compound, space group, case, lab value, functional, result
B1 HfC, -, -, formation enthalpy = -208 kJ/mol (NaCl-type), r2SCAN, heat of formation -1.10 eV per atom
tetragonal ordered Sn0.5Ge0.5O2, I-4, -, -, r2SCAN, cell volume per atom 18.8 Å^3/atom
trigonal NiAsO3, P-31m, temperature: 300, -, Boltzmann equation in the hybrid HSE06, average phonon linewidth-to-frequency ratio at 300 K from the Boltzmann transport equation with HSE06 1.50 %; wave-like tunneling fraction of κ_L at 300 K from the Boltzmann transport equation with HSE06 1.00 %
Ba5GeBr4, I4/m, -, -, r2SCAN, modulus of rigidity 13 GPa; E-modulus 34 GPa